Ba3BP3O12 (Ibca), gap: HSE06, wavelength: 589, thickness: 500 by r2SCAN with independent particles and HSE06's gap, where absorption reaches 1 per μm (remark: 0.71 eV above the gap) → threshold energy hν for an absorption coefficient of 1 per micron 7.58 eV
Ruddlesden–Popper Sr3V2O7 (#139) by r2SCAN+U with independent particles and r2SCAN+U's gap, where absorption reaches 1 per μm (remark: by direct transitions alone, 1.96 eV above the indirect gap) → threshold energy hν for an absorption coefficient of 1 per micron 2.46 eV